Computed values

Calculations on trigonal AlGaIn2Sb4 [P3m1] with MACE-MPA-0 (machine-learned potential) yield a G_Hill of 20.85 GPa, an E_Hill of 54.09 GPa, a second-order elastic constant C11 of 73.11 GPa, a second-order elastic constant C12 of 34.98 GPa, a second-order elastic constant C13 of 24.62 GPa and a second-order elastic constant C33 of 85.57 GPa. Calculations on orthorhombic Ni3Co3Mn2 [Pmm2] with MEAM (force field) yield a G_Hill of 72.93 GPa, an E_Hill of 193.4 GPa, a νH of 0.326, a polycrystalline longitudinal sound velocity of 5.749 km s⁻¹, a transverse elastic wave velocity in the polycrystal of 2.921 km s⁻¹ and a Debye temperature from elastic constants of 435.1 K. With r2SCAN+D4, we obtain for hexagonal GaInCu2O4 [P-6m2] a G_Hill of 46.97 GPa, an E_Hill of 128.0 GPa, a second-order elastic constant C11 of 205.1 GPa, a second-order elastic constant C12 of 93.77 GPa and a second-order elastic constant C13 of 113.8 GPa. Calculations on LaBi2TiO6 [R3] with PET-OMat-S (machine-learned potential) yield a G_Hill of 25.56 GPa, an E_Hill of 69.92 GPa, a second-order elastic constant C11 of 149.4 GPa, a second-order elastic constant C12 of 93.44 GPa, a second-order elastic constant C13 of 65.23 GPa and a second-order elastic constant C33 of 91.34 GPa. With PET-OMAD-S (machine-learned potential), we obtain for MgZn4S5 [R3m] a G_Hill of 28.46 GPa, an E_Hill of 75.25 GPa, a second-order elastic constant C11 of 112.7 GPa, a second-order elastic constant C12 of 54.56 GPa, a second-order elastic constant C13 of 42.25 GPa and a second-order elastic constant C33 of 131.8 GPa. Calculations on Li2PbSb2O7 [I4/mmm] with MACE-MPA-0 (machine-learned potential) yield a G_Hill of 68.54 GPa, an E_Hill of 169.9 GPa, a second-order elastic constant C11 of 241.5 GPa, a second-order elastic constant C12 of 82.38 GPa, a second-order elastic constant C13 of 69.63 GPa and a second-order elastic constant C33 of 117.5 GPa. With r2SCAN+D3(BJ), we obtain for trigonal HfSSe [P-3m1] a G_Hill of 26.05 GPa, an E_Hill of 63.41 GPa, a second-order elastic constant C11 of 141.0 GPa, a second-order elastic constant C12 of 27.19 GPa and a second-order elastic constant C13 of 8.34 GPa. Calculations on trigonal Al5GaN3As3 [P3m1] with PET-OMat-S (machine-learned potential) yield a G_Hill of 45.12 GPa, an E_Hill of 116.4 GPa, a second-order elastic constant C11 of 137.8 GPa, a second-order elastic constant C12 of 53.18 GPa, a second-order elastic constant C13 of 62.58 GPa and a second-order elastic constant C33 of 224.1 GPa. With PET-MAD-S 1.6 (machine-learned potential), we obtain for orthorhombic CuAuIn [Imma] a G_Hill of 20.96 GPa, an E_Hill of 58.23 GPa, a νH of 0.389, a polycrystalline longitudinal sound velocity of 3.116 km s⁻¹, a transverse elastic wave velocity in the polycrystal of 1.327 km s⁻¹ and a Debye temperature from elastic constants of 172.1 K. With PET-OMAD-S (machine-learned potential), we obtain for rhombohedral GeSi3C3Sn [R3m] a G_Hill of 78.65 GPa, an E_Hill of 198.4 GPa, a second-order elastic constant C11 of 233.7 GPa, a second-order elastic constant C12 of 79.51 GPa, a second-order elastic constant C13 of 81.88 GPa and a second-order elastic constant C33 of 300.6 GPa. Calculations on B2 CuSc with MACE-MPA-0 (machine-learned potential) yield a G_Hill of 42.26 GPa, an E_Hill of 107.7 GPa, a second-order elastic constant C11 of 130.6 GPa, a second-order elastic constant C12 of 53.73 GPa, a second-order elastic constant C44 of 45.02 GPa and a νH of 0.274. With MACE-MPA-0 (machine-learned potential), we obtain for tetragonal NiMnCo2Fe2 [P4/mmm] a G_Hill of 71.40 GPa, an E_Hill of 188.8 GPa, a second-order elastic constant C11 of 223.5 GPa, a second-order elastic constant C12 of 165.2 GPa, a second-order elastic constant C13 of 154.4 GPa and a second-order elastic constant C33 of 202.3 GPa. With PET-OMat-S (machine-learned potential), we obtain for trigonal ZnMnS2 [P-3m1] (remark: not the ground state) a G_Hill of 15.20 GPa, an E_Hill of 42.81 GPa, a second-order elastic constant C11 of 119.2 GPa, a second-order elastic constant C12 of 65.55 GPa, a second-order elastic constant C13 of 46.14 GPa and a second-order elastic constant C33 of 144.1 GPa. Calculations on orthorhombic ordered Si0.5Ge0.5 [Pmma] with PET-MAD-S 1.6 (machine-learned potential) yield a G_Hill of 47.86 GPa and an E_Hill of 119.1 GPa. With PET-OMAD-S (machine-learned potential), we obtain for NbTa3 [P2/m] a G_Hill of 23.62 GPa, an E_Hill of 67.71 GPa, a νH of 0.433, a polycrystalline longitudinal sound velocity of 3.657 km s⁻¹, a transverse elastic wave velocity in the polycrystal of 1.257 km s⁻¹ and a Debye temperature from elastic constants of 163.4 K. In experiments on Nb0.25Ta0.75 (alloy, Im-3m), the Debye temperature is 260 K. With GGA-PBEsol, we obtain for cubic Cu2Ni [Fm-3m] a G_Hill of 8.13 GPa, an E_Hill of 23.93 GPa, a second-order elastic constant C11 of 142.3 GPa, a second-order elastic constant C12 of 134.8 GPa, a second-order elastic constant C44 of 13.59 GPa and a νH of 0.471. With GGA-PBEsol, we obtain for cubic antiperovskite Sr3NBi a G_Hill of 39.83 GPa, an E_Hill of 93.56 GPa, a second-order elastic constant C11 of 103.9 GPa, a second-order elastic constant C12 of 19.92 GPa and a second-order elastic constant C44 of 38.45 GPa. Calculations on wurtzite CdTe [P63mc] with PBE+D3 yield a G_Hill of 12.59 GPa, an E_Hill of 34.16 GPa, a second-order elastic constant C11 of 57.50 GPa, a second-order elastic constant C12 of 33.78 GPa and a second-order elastic constant C13 of 27.08 GPa. In the lab, CdTe (F-43m) shows a shear modulus of 14 GPa (polycrystal, 298 K) and a Young's modulus of 36.5 GPa. Calculations on rhombohedral GaIn3As2Sb2 [R3m] with PET-OMat-S (machine-learned potential) yield a G_Hill of 22.03 GPa, an E_Hill of 56.38 GPa, a second-order elastic constant C11 of 75.88 GPa, a second-order elastic constant C12 of 28.73 GPa, a second-order elastic constant C13 of 22.91 GPa and a second-order elastic constant C33 of 83.26 GPa. With PET-OMat-S (machine-learned potential), we obtain for orthorhombic CoMnB2 [Pmn2_1] a G_Hill of 149.2 GPa and an E_Hill of 379.1 GPa. With SevenNet-0 (machine-learned potential), we obtain for orthorhombic TiHfSr2O6 [Amm2] (initial space group Amm2) a G_Hill of 72.92 GPa, an E_Hill of 184.5 GPa, a νH of 0.265, a polycrystalline longitudinal sound velocity of 6.095 km s⁻¹, a transverse elastic wave velocity in the polycrystal of 3.446 km s⁻¹ and a Debye temperature from elastic constants of 479.7 K. With PET-OMat-S (machine-learned potential), we obtain for monoclinic Al3WN4 [P2/m] a G_Hill of 127.4 GPa and an E_Hill of 327.5 GPa. Calculations on Mg6ZnSe7 [R-3m] with SevenNet-0 (machine-learned potential) yield a G_Hill of 27.39 GPa, an E_Hill of 72.42 GPa, a second-order elastic constant C11 of 108.8 GPa, a second-order elastic constant C12 of 50.96 GPa, a second-order elastic constant C13 of 43.73 GPa and a second-order elastic constant C33 of 116.7 GPa. Calculations on wurtzite InP [P6_3mc] with PET-OMAD-S (machine-learned potential) yield a G_Hill of 29.91 GPa, an E_Hill of 77.56 GPa and a relative energy vs. the sphalerite-type polymorph of 3.19 meV atom⁻¹. As measured, InP (F-43m) has a shear modulus of 33 GPa. As measured, InP (zincblende, F-43m) has a Young's modulus of 92 GPa (single crystal, 300 K, any direction within (111) plane, derived from measured elastic constants, ultrasound velocity).